Calculated properties

- Ge4 La1 Ni2 Y1 (space group Amm2): DFT-r2SCAN shear modulus μ 51.4 GPa, elastic modulus 133 GPa, Poisson ratio 0.29, density ρ 7.15 g cm⁻³, bulk modulus −V(∂P/∂V) 104 GPa, Ranganathan–Ostoja-Starzewski anisotropy index 0.19
- Sc2Mg2Ti (space group I4/mmm): DFT-r2SCAN shear modulus μ 32.6 GPa, elastic modulus 81.2 GPa, Poisson ratio 0.25, density ρ 2.77 g cm⁻³, bulk modulus −V(∂P/∂V) 53.4 GPa, Ranganathan–Ostoja-Starzewski anisotropy index 3.7
- Hf1 Ir5 Y4 (space group P4/mmm): DFT-r2SCAN shear modulus μ 53.9 GPa, elastic modulus 145 GPa, Poisson ratio 0.34, density ρ 12.8 g cm⁻³, bulk modulus −V(∂P/∂V) 151 GPa, Ranganathan–Ostoja-Starzewski anisotropy index 0.08
- O7 Sc2 V2 (space group P-1): r²SCAN+U shear modulus μ 54.4 GPa, elastic modulus 146 GPa, Poisson ratio 0.34, density ρ 3.60 g cm⁻³, bulk modulus −V(∂P/∂V) 150 GPa, Ranganathan–Ostoja-Starzewski anisotropy index 0.50
- Co1 Pd8 (space group I4/mmm): DFT-r2SCAN shear modulus μ 64.9 GPa, elastic modulus 174 GPa, Poisson ratio 0.34, density ρ 11.5 g cm⁻³, bulk modulus −V(∂P/∂V) 182 GPa, Ranganathan–Ostoja-Starzewski anisotropy index 1.1
- C14H18O2 (space group P-1): r²SCAN+rVV10 shear modulus μ 4.7 GPa, elastic modulus 12.4 GPa, Poisson ratio 0.33, density ρ 1.31 g cm⁻³, bulk modulus −V(∂P/∂V) 12.1 GPa, Ranganathan–Ostoja-Starzewski anisotropy index 2.0
- As2 Ba1 Mo1 O8 (space group P-3): r²SCAN+U shear modulus μ 27.5 GPa, elastic modulus 69.3 GPa, Poisson ratio 0.26, density ρ 4.86 g cm⁻³, bulk modulus −V(∂P/∂V) 48.0 GPa, Ranganathan–Ostoja-Starzewski anisotropy index 0.32
- Ga4 Mn1 Ti1 (space group P4/mmm): DFT-r2SCAN shear modulus μ 58.0 GPa, elastic modulus 143 GPa, Poisson ratio 0.24, density ρ 6.10 g cm⁻³, bulk modulus −V(∂P/∂V) 89.0 GPa, Ranganathan–Ostoja-Starzewski anisotropy index 2.5
- Ba2SrAg2 (space group P4/mbm): DFT-r2SCAN shear modulus μ 10.0 GPa, elastic modulus 25.8 GPa, Poisson ratio 0.29, density ρ 4.98 g cm⁻³, bulk modulus −V(∂P/∂V) 20.7 GPa, Ranganathan–Ostoja-Starzewski anisotropy index 0.47
- Ni2 Si1 (space group P-62m): DFT-r2SCAN shear modulus μ 79.3 GPa, elastic modulus 212 GPa, Poisson ratio 0.34, density ρ 7.51 g cm⁻³, bulk modulus −V(∂P/∂V) 206 GPa, Ranganathan–Ostoja-Starzewski anisotropy index 1.4; vs measured: Ni2 Si1 (Pbnm, Pnma): bulk modulus 147 GPa (third-order Birch-Murnaghan fit to 75 GPa, X-ray diffraction); Ni2 Si1 (Pnma): Young's modulus 160.88 GPa; Ni2 Si1 (orthorhombic, Pnma): density 7.51 g/cm³ (calculated from X-ray lattice constants)
- Mo1 Ru2 V1 (space group P4/mmm): DFT-r2SCAN shear modulus μ 107 GPa, elastic modulus 285 GPa, Poisson ratio 0.33, density ρ 10.3 g cm⁻³, bulk modulus −V(∂P/∂V) 280 GPa, Ranganathan–Ostoja-Starzewski anisotropy index 0.22
- B18 C1 Sc1 Si4 (space group C2/m): DFT-r2SCAN shear modulus μ 154 GPa, elastic modulus 361 GPa, Poisson ratio 0.17, density ρ 2.63 g cm⁻³, bulk modulus −V(∂P/∂V) 184 GPa, Ranganathan–Ostoja-Starzewski anisotropy index 0.21
- InSb3Se6 (space group P21/m): r²SCAN+rVV10 shear modulus μ 16.8 GPa, elastic modulus 41.8 GPa, Poisson ratio 0.24, density ρ 5.75 g cm⁻³, bulk modulus −V(∂P/∂V) 25.3 GPa, Ranganathan–Ostoja-Starzewski anisotropy index 1.1
- Ge3 Se4 Sr1 (space group Pm): r²SCAN+rVV10 shear modulus μ 23.3 GPa, elastic modulus 58.1 GPa, Poisson ratio 0.25, density ρ 5.24 g cm⁻³, bulk modulus −V(∂P/∂V) 37.6 GPa, Ranganathan–Ostoja-Starzewski anisotropy index 1.2
- As7 Co12 Sc2 (space group P-6): DFT-r2SCAN shear modulus μ 77.2 GPa, elastic modulus 202 GPa, Poisson ratio 0.31, density ρ 8.14 g cm⁻³, bulk modulus −V(∂P/∂V) 173 GPa, Ranganathan–Ostoja-Starzewski anisotropy index 0.03
- Br1 Co2 Na5 S4 (space group I4mm): DFT-r2SCAN shear modulus μ 17.8 GPa, elastic modulus 45.8 GPa, Poisson ratio 0.29, density ρ 2.85 g cm⁻³, bulk modulus −V(∂P/∂V) 35.9 GPa, Ranganathan–Ostoja-Starzewski anisotropy index 0.06